Computed values

r2SCAN+rVV10 gives Mn on W's site beside O on Se's site in free-standing monolayer 2H-WSe2 (remark: such values missed their lab check) a (-1/-2) CTL above the VBM of 2.16 eV, a (-1/-2) CTL below the CBM of -0.45 eV and a Fermi-level position of the -1/-2 charge-state transition, with the vacuum level as zero of -3.19 eV.
DD-RSH-CAM predicts that Bi_Ga in Ga3AlP4 (space group P-43m, no. 215) (ordered alloy) (remark: spin-orbit coupling matters here, and is left out) has a (+2/+1) CTL above the VBM of 0.71 eV, a (+2/+1) CTL below the CBM of 1.66 eV, a (+1/0) CTL above the VBM of 1.23 eV and a (+1/0) CTL below the CBM of 1.15 eV.
HSE06 + a hydrogenic model with r2SCAN's band mass gives Li_i in BiSbTe3 (space group P2/m, no. 10) (ordered alloy) (remark: an unsure finite-size correction; a lower state may be missing; spin-orbit coupling matters here, and is left out; this method missed its lab check) a (+1/0) CTL above the VBM of 0.63 eV and a (+1/0) CTL below the CBM of 0.00 eV.
HISS gives Au_Al in wurtzite aluminum nitride (space group P63mc, no. 186) (μ_tot(q = 0) = 2 μB, μ_tot(q = -1) = 1 μB) (remark: this method missed its lab check) a (0/-1) CTL above the VBM of 2.36 eV and a (0/-1) CTL below the CBM of 4.26 eV.
hybrid DFT (HSE06) predicts that Mo_i in InAl3As4 (space group P-43m, no. 215) (ordered alloy) (remark: a lower state may be missing; less sure for a partly filled d or f shell; this method missed its lab check) has a (+2/+1) CTL above the VBM of 0.47 eV, a (+2/+1) CTL below the CBM of 1.68 eV, a (+1/0) CTL above the VBM of 1.08 eV and a (+1/0) CTL below the CBM of 1.07 eV.
DD-PBE0 on r2SCAN geometries gives an extra W atom in phosphosilicate glass with one P to eight Si (mean over cells' lowest sites) (remark: not checked against measurements; the glass is a bond-switching model; this method may prefer other sites) a (+3/+2) CTL above the VBM of 3.76 eV and a (+2/+1) CTL above the VBM of 4.33 eV.
HISS gives the In_Ge-In_Ge complex in diamond-cubic germanium (μ_tot(q = 0) = 0 μB, μ_tot(q = -1) = 1 μB) (remark: the pair isn't bound at some charges; this method missed its lab check) a (0/-1) CTL above the VBM of 0.38 eV and a (0/-1) CTL below the CBM of 0.68 eV.
r2SCAN with HSE06 band edges predicts that Cu on Y's site in YAG (Y3Al5O12) (space group Ia-3d) (remark: less sure for a partly filled d or f shell; the host's gap may be too narrow; this method missed its lab check) has a (0/-1) CTL above the VBM of 1.67 eV, a (0/-1) CTL below the CBM of 4.59 eV, a (-1/-2) CTL above the VBM of 4.07 eV and a (-1/-2) CTL below the CBM of 2.18 eV.
HSEsol predicts that the Al_Mg-Va_Mg complex in magnesium oxide (space group Fm-3m, no. 225) (ground-state configuration in each charge state) (remark: not checked against measurements) has a (+1/0) CTL above the VBM of 0.38 eV, a pressure coefficient of the (+1/0) transition level relative to the valence band maximum of -4 meV/GPa and a pressure coefficient of EC − ε(+1/0) of 67 meV/GPa.
hybrid DFT (HSE06) gives the Al_Si-S_O complex in alpha-quartz silica (space group P3221, no. 154) (ground-state configuration in each charge state) (remark: not checked against measurements) a (+1/0) CTL above the VBM of 1.68 eV, a pressure coefficient of the (+1/0) transition level relative to the valence band maximum of 163 meV/GPa and a pressure coefficient of EC − ε(+1/0) of -58 meV/GPa.
hybrid DFT (HSE06) predicts that Be on Ta's site in B-Ta2O5 (space group C2/c) (remark: a charge may not be stable; the host's gap is unsure) has a (+1/0) CTL above the VBM of 1.62 eV.
HISS predicts that Ga on Si's site next to interstitial Mn in diamond cubic Si (space group Fd-3m) (net spin 5 μB at charge +1 and 4 μB at charge 0) (remark: this method missed its lab check) has a (+1/0) CTL above the VBM of 1.16 eV and a (+1/0) CTL below the CBM of 0.27 eV.
r2SCAN with HSE06 band edges gives Rh on C's site in Si2CN4 (space group Aea2) (remark: less sure for a partly filled d or f shell; a charge may not be stable; an unsure finite-size correction; the carriers may be the host's own; the host's gap may be too narrow) a (-3/-4) CTL above the VBM of 5.73 eV and a (-3/-4) CTL below the CBM of 0.04 eV.
DD-r2SCAN predicts that the Mg_Al-Va_O complex in rhombohedral perovskite lanthanum aluminate (ground-state configuration in each charge state) (remark: not checked against measurements) has a (0/-1) CTL above the VBM of 4.69 eV.
PBEsol on r2SCAN geometries gives amorphous SiOₓ (x = 1.75) containing one interstitial Ga atom (average of the lowest-energy sites of the cells) (remark: not checked against measurements; the glass is a bond-switching model) a (+1/0) CTL above the VBM of 2.76 eV.
DD-RSH-CAM gives Pt_Mg in MgZnO2 (space group Pmc21, no. 26) (ordered alloy) (remark: spin-orbit coupling matters here, and is left out; less sure for a partly filled d or f shell; the host's gap may be too wide) a (0/-1) CTL above the VBM of 4.34 eV, a (0/-1) CTL below the CBM of 1.40 eV, a (-1/-2) CTL above the VBM of 5.04 eV and a (-1/-2) CTL below the CBM of 0.69 eV.
r2SCAN+rVV10 with spin–orbit coupling gives OH on Se's site in free-standing monolayer SnSe (puckered) (remark: such values missed their lab check) a (+1/-1) CTL above the VBM of 0.86 eV, a (+1/-1) CTL below the CBM of 0.44 eV and a Fermi-level position of the +1/-1 charge-state transition, with the vacuum level as zero of -3.79 eV.
r2SCAN with HSE06 band edges gives Fe_i in zinc-blende ZnS (space group F-43m, no. 216) (remark: a lower state may be missing; less sure for a partly filled d or f shell; the host's gap may be too narrow) a (+2/+1) CTL above the VBM of 1.30 eV, a (+2/+1) CTL below the CBM of 2.07 eV, a (+1/0) CTL above the VBM of 2.73 eV and a (+1/0) CTL below the CBM of 0.64 eV.
r2SCAN with HSE06 band edges predicts that Fe_i in trigonal lithium niobate (remark: a lower state may be missing; less sure for a partly filled d or f shell; a charge may not be stable; an unsure finite-size correction; the carriers may be the host's own; the host's gap is unsure; the guest may have taken a host atom's site) has a (+6/+5) CTL above the VBM of 0.16 eV and a (+6/+5) CTL below the CBM of 4.87 eV.
DD-r2SCAN gives Si on C's site next to interstitial F in 4H-SiC (space group P63mc) (on the quasi-cubic site of C, net spin 1 μB at charge +2 and 0 μB at charge +1, in a metastable form at charge +2) (remark: one charge is never the lowest (negative U)) a (+2/+1) CTL above the VBM of 0.22 eV and a (+2/+1) CTL below the CBM of 3.28 eV.
DFT (r2SCAN) gives an La-atom interstitial in amorphous SiCN:H film material with hydrogen concentration of 39 at.% (average of the lowest-energy sites of the cells) (remark: not checked against measurements; the glass is a bond-switching model) a (+3/+1) CTL above the VBM of 0.38 eV.
r2SCAN with HSE06 band edges gives Rh_Ti in tetragonal perovskite lead titanate (remark: less sure for a partly filled d or f shell; a charge may not be stable; the host's gap is unsure) a (+2/+1) CTL above the VBM of 0.17 eV and a (+2/+1) CTL below the CBM of 2.89 eV.
DD-r2SCAN predicts that the Va_Al-H_i complex in zinc-blende aluminum arsenide (ground-state configuration in each charge state) (remark: the spin is unsure; not checked against measurements) has a (0/-1) CTL above the VBM of 0.79 eV, a pressure coefficient of the (0/-1) transition level relative to the valence band maximum of -16 meV/GPa and a pressure coefficient of EC − ε(0/-1) of -3 meV/GPa.
hybrid DFT (HSE06) gives the Al_Zn-Va_In complex in IGZO (space group P2/m, no. 10) (cation-ordered structure, In site coordinated by 6 O, average distance 2.19 Å, total magnetic moment 1 μB for q = +1 and 2 μB for q = 0, metastable configuration for q = +1) (remark: the same atoms are lower as another defect; may be a broken-symmetry spin state; one charge is never the lowest (negative U); the spin is unsure) a (+1/0) CTL above the VBM of 0.53 eV and a (+1/0) CTL below the CBM of 2.49 eV.
PBEsol on r2SCAN geometries gives interstitial Ag in amorphous Ta2O5 (average of the lowest-energy sites of the cells) (remark: not checked against measurements; a learned potential made the glass) a (+2/+1) CTL above the VBM of 0.46 eV.
r2SCAN+rVV10 on r2SCAN geometries predicts that interstitial In in densified vitreous SiO2 (average of the lowest-energy sites of the cells) (remark: not checked against measurements; the glass is a bond-switching model) has a (+3/+1) CTL above the VBM of 0.69 eV and a (+1/0) CTL above the VBM of 5.09 eV.
DD-r2SCAN predicts that the N_O-Si_Al complex in α-alumina (ground-state configuration in each charge state) (remark: not checked against measurements) has a (0/-2) CTL above the VBM of 8.68 eV, a pressure coefficient of the (0/-2) transition level relative to the valence band maximum of 41 meV/GPa and a pressure coefficient of EC − ε(0/-2) of 10 meV/GPa.
HISS predicts that Fe on Ga's site next to interstitial N in wurtzite GaN (space group P63mc) (net spin 4 μB at charge 0 and 3 μB at charge -1) (remark: this method missed its lab check) has a (0/-1) CTL above the VBM of 2.75 eV and a (0/-1) CTL below the CBM of 1.31 eV.
hybrid DFT (HSE06) predicts that the Al_In-Mo_In complex in cubic indium oxide (ground-state configuration in each charge state) (remark: not checked against measurements) has a (+2/+1) CTL above the VBM of 2.41 eV, a pressure coefficient of the (+2/+1) transition level relative to the valence band maximum of -22 meV/GPa and a pressure coefficient of EC − ε(+2/+1) of 59 meV/GPa.
r2SCAN with HSE06 band edges gives Co_i in orthorhombic perovskite lead zirconate (space group Pbam, no. 55) (remark: a lower state may be missing; less sure for a partly filled d or f shell; a charge may not be stable; the host's gap is unsure) a (-1/-3) CTL above the VBM of 3.62 eV and a (-1/-3) CTL below the CBM of 0.23 eV.
DFT (r2SCAN) predicts that Hg_Sn in rutile tin dioxide (μ_tot(q = 0) = 2 μB, μ_tot(q = -1) = 1 μB) (remark: this method missed its lab check) has a (0/-1) CTL above the VBM of 0.96 eV and a (0/-1) CTL below the CBM of 0.82 eV.
hybrid DFT (HSE06) gives interstitial Cr in MgZnSe2 (space group P-4m2) (an ordered alloy) (remark: a lower state may be missing; less sure for a partly filled d or f shell; the host's gap may be too narrow; this method missed its lab check) a (+2/+1) CTL above the VBM of 0.89 eV and a (+2/+1) CTL below the CBM of 2.05 eV.